First-principles data

HSE06 on r2SCAN geometries run on Mo_i in amorphous SrTiO3, charge +3, Fermi level at mid-gap, mean over cells' lowest sites (remark: not checked against measurements; a learned potential made the glass) finished: solution energy relative to a free Mo atom = -6.07 eV
PBEsol on HSE06 geometries run on sapphire (Al2O3), Mg atom occupying an Al lattice site next to a Cu interstitial, charge +1, spin 1/2, about C1 symmetry, nucleus: Cu with 6 O at 1.94 to 2.09 Å, 1 Mg at 2.20 Å and 1 Al at 2.26 Å, part of the defect and with the most spin (remark: transition-metal guests' couplings missed their lab check; much of the isotropic part may be the PAW potential's error; the orbital term is left out, and may be large) finished: isotropic hyperfine coupling constant a_iso for ⁶³Cu = -193 MHz
RPBE//rev-vdW-DF2 run on CH3CH(CH2)CH3 ligand loss, Al(CH3CH(CH2)CH3)Cl2* → AlCl2* + CH3CH(CH2)CH3*, on the Al/Ru-terminated (110) face of RuAl (remark: this method puts whole depositions too far uphill) finished: ΔE_r (each adsorbed species calculated separately) = 0.07 eV
ωB97X-D3(BJ) run on product complex of the gas-phase protolysis Cu(P(CH3)3)Cp + CH3OH → Cu(P(CH3)3)(CH3O) + CpH, singlet finished: d(H–C) for the bond formed by the reaction = 1.10 angstrom, MBO of the H–C bond that forms in the reaction = 0.92
PBEsol + Landauer transport run on N impurity in a Σ7 [-111](321) symmetric tilt boundary of BCC W, interstitial, 5.32 solute atoms per nm² (remark: the same calculation in r2SCAN missed its lab check on pure metals' clean boundaries; may not be converged) finished: Δγ_GB (specific resistance change from the clean GB) = 0.4 fΩ m², RA product = 1.50 fΩ m², mean reflection coefficient for electrons = 57.8 %, Landauer conductance per unit cross-sectional area = 0.3851 ×10¹⁵ S/m²
ωB97X-D3(BJ) run on gaseous Sc(NH2)(NEtMe)2⁻, doublet, anion of: amidobis(ethylmethylamido)scandium finished: scandium–nitrogen distance (centre to ligand) = 2.046 angstrom, smallest N–Sc–N valence angle = 108 degrees, largest N–Sc–N bond angle = 117 degrees
optB88-vdW//rev-vdW-DF2 run on CH(ad) + O(ad) → C(ad) + OH(ad) on (100)-oriented Ir (remark: not checked against measurements) finished: ΔE_r (each adsorbed species calculated separately) = 0.09 eV
r2SCAN molecular dynamics run on single-silanol α-cristobalite SiO2(101) (4.9 nm⁻²) dosed with 2.5 nm⁻² HCl, one impact of a neutral 25 eV Ar atom, incident along the normal, aimed at a point 0.1 Å from the highest Si atom, on a line that passes 1.16 Å from H 0.5 Å above the top and 0.81 Å from O 0.1 Å below the top, slab at 0 K (remark: not checked against measurements; the total energy wasn't well conserved; one trajectory, not a mean) finished: final kinetic energy of the scattered Ar atom = 1.80 eV, final-to-initial energy ratio of scattered Ar = 7.2 %
r2SCAN ΔSCF run on amorphous Al2O3 between W(110) electrodes with 6.2 more O per nm², O atom (bonded to 1 Al at 1.84 Å and 3 W at 2.10 to 2.21 Å; 3.3 Å from the defect's centre; 1.3 Å outside the electrode's outer plane) at an O vacancy (1.4 Å outside the electrode's outer plane) in a stack (remark: atoms' shifts narrowly missed their lab check; one small model of the interface; the stack has a lower, rebuilt form; the shift's zero is unsure by a few tenths of an eV) finished: ΔE_B(O 1s) relative to the mean E_B 3 to 5.5 Å from the metal in amorphous Al2O3 without the defect = -0.63 eV
HSE06 on r2SCAN geometries run on amorphous oxide with a metal composition of In:Ga:Zn = 10:1:1, In atom (bonded to 5 O; 3.03 Å from the defect) at an O vacancy holding two H (charge 0; as two H on metals; the missing O was bonded to 3 In and 1 Ga; nearest metals Ga at 1.8 Å, In at 2.3 Å, In at 2.4 Å, In at 2.5 Å and In at 3.6 Å) (remark: such values missed their lab check, which had only other elements; a learned potential made the glass; includes a lasting rearrangement of the glass) finished: ¹¹⁵In quadrupolar coupling constant C_Q = 212 MHz
DFT (LDA) run on Zn/W co-substituted rutile TiO2 (1 Zn and 1 W per 16 f.u., each replacing one Ti), lowest arrangement found, stress-free, space group Fmm2, the ideal rutile cell's axes a ≤ b (remark: not checked against measurements) finished: cell length a = 4.566 angstrom, b = 4.566 angstrom, c lattice parameter = 2.928 angstrom, V/Z = 30.51 Å^3, maximum deviation of the cell angles from 90° = 0.3 degrees
HISS run on hydrogen interstitial close to the amorphous HfO2/amorphous SiO2 interface, 4.0 Å into the amorphous HfO2 from interface 1, bonded to 1 O at charge +2, bonded to 3 Hf at charge -1, Fermi level at the VBM of amorphous HfO2, against H2 molecules (remark: one site in one model; the H stays a proton, with its electrons on the stack's own atoms; not checked against measurements) finished: formation energy of the defect with charge q = 0 = 2.47 eV